Computed values

- Zn8SSe7 (P1), neutral vacancy on the Zn sublattice (site 4 of 6), 32-atom simulation cell: DFT (r2SCAN) average outward movement of the atoms coordinating the defect site -0.087 Å, largest atomic shift in the host crystal 0.150 Å
- SrAg3Ga9 intermetallic (P-1), neutral vacancy on the Ga sublattice (site 4 of 5), 26-atom simulation cell: DFT (r2SCAN) (remark: doubtful: a label or description may not fit the structure that was computed) average outward movement of the atoms coordinating the defect site -0.271 Å, largest atomic shift in the host crystal 2.647 Å